Simulation summary

PBE0-D3(BJ) on r²SCAN+rVV10 geometries predicts that the reaction Si-C + H2 → Si-H + H-C of one molecule with one Si-C bond in a-SiCN:H with 39 at.% H (modeled as Si$_{36}$N$_{22}$C$_{28}$H$_{54}$) (at one 1.89 Å bond picked as typical, with the attacked Si bonded to 1 N and 3 C, and the leaving C to 4 Si at angles of 89°, 104° and 132° to the bond) (remark: not checked against measurements; the glass is a bond-switching model) has an initial-state energy (molecule next to the bond) referenced to the free gas and the bare glass of 0.03 eV.